First-principles data

1. (101) surface of α-cristobalite SiO₂ with a single-silanol density of 4.9 nm⁻², C atom (in C3H9NSi; bonded to 3 H and N; one of 2 alike) of the adsorbed product of the step O-SiMe2(NMe2)* + H → O-SiMe(NMe2)* + CH4 (earlier: SiMe2(NMe2)2 binds at O-H and loses NMe2 as HNMe2), coverage = 0.61/nm2: r2SCAN ΔSCF on r2SCAN+rVV10 geometries (remark: its lab check passed, but had no case like this; the product may have lower forms) core-level C 1s binding energy (from the vacuum level of the adsorbate-free surface, calibrated to one measured line) 291.21 eV